Computed values

rev-vdW-DF2 predicts that the reaction MoBr<sub>4</sub>* + Al* → MoBr<sub>3</sub>* + AlBr* on Mo(110) precovered with 14.3 Al per nm² (slab cell with a surface area of 1.12 nm²) has a Mo-Br distance in the transition state (breaking bond) of 3.00 Å, a Br-Al distance in the transition state (forming bond) of 2.52 Å, a magnitude of the transition state's imaginary frequency (rigid slab) of 48 cm-1, a net Bader charge on the adsorbate in the transition state of -2.42 e and a zero-point correction to the forward barrier of -0.01 eV.